Simulation summary

LaBiAl₂O₆ (No. 123) was studied in TASK (remark: doubtful), where its electron effective mass equals 0.61 m_0.
Within MS-PBEl, Sr₃PbHf₂O₉ (No. 164) is found to have an electron effective mass of 0.51 m_0.
Mg₂Be₄Se₃Te₃ (No. 156) was studied in DFT (LDA) (remark: doubtful), where its electron effective mass equals 0.38 m_0.
C₈H₁₈N₂O₄ (No. 12) (P = 1 GPa) was studied in r2SCAN+D3(BJ) (remark: doubtful), where its electron effective mass equals 1.96 m_0.